First-principles data

formula	space group	functional	electronic density of states near the Fermi level (within about 0.2 eV) [states/eV per atom]	highest spin moment of any atom [μB]	maximum on-site orbital magnetic moment (absolute value) [μB]
H2CoO2	P-3m1	r²SCAN+rVV10+SOC	0.975	2.703	0.460